DFT results

Task: estimate the r2SCAN result for Re7B3 in P63mc.
Answer: formation energy per atom -0.24 eV per atom

Task: estimate the r2SCAN result for the Sr-Cd-Ga compound SrCd2Ga2 in I4/mmm.
Answer: Cd 4d orbital occupancy per atom 9.9, Cd 4d-band center vs. EF (occupied states) -9.09 eV, Ga 4s orbital occupancy per atom 1.4, Ga 4s-band center vs. EF (occupied states) -6.29 eV, Ga 4p orbital occupancy per atom 3.1 and Ga 4p-band center vs. EF (occupied states) -2.21 eV

Q: What does r2SCAN give for potassium thallium indium fluoride (KTl2In3F12) in R-3m?
A: The K 3p orbital occupancy per atom is 6.0, the occupied K 3p band center relative to the valence band maximum is -10.48 eV, the Tl 6s orbital occupancy per atom is 1.9, the occupied Tl 6s band center relative to the valence band maximum is -1.27 eV, the Tl 6p orbital occupancy per atom is 0.4 and the occupied Tl 6p band center relative to the valence band maximum is -1.96 eV.

Task: estimate the r2SCAN result for yttrium palladium platinum silicide (Y2PdPt3Si4) in P-4m2 (remark: metallic, and in good metals electrons carry most of the heat).
Answer: bulk/shear modulus ratio 3.01, longitudinal elastic wave velocity (vl) 4.97 km/s, transverse elastic wave velocity vt 2.38 km/s, average acoustic velocity 2.68 km/s, θD 310 K and theoretical minimum κL 0.81 W/m·K

Q: What does r2SCAN+U give for Tl2MnVF6 in Fm-3m?
A: The dNN(V–F) is 2.09 Å, the dNN(Mn–F) is 2.12 Å and the dNN(Tl–F) is 2.98 Å.

Q: What does r2SCAN+rVV10 give for potassium lithium protactinium chloride (KLiPaCl6) in P-31c?
A: The abs(m_spin) on Pa (SOC) is 0.86 μB and the total spin moment (SOC included) is 0.93 μB per formula unit.

Task: estimate the r2SCAN result for SrNi2Ga9 in P6/mmm.
Answer: width of the energy range where the principal components of Re ε differ in sign 0.00 eV and mean interband ε″ (800–2500 nm) 54

Task: estimate the r2SCAN result for the Sc-Zr-Zn compound ScZr2Zn in Immm.
Answer: ε″ (interband, 0.5 eV) 70, ε″ (interband, 0.75 eV) 34, ε″ (interband, 1 eV) 28, ε″ (interband, 1.25 eV) 31, ε″ (interband, 1.5 eV) 30 and ε″ (interband, 2 eV) 22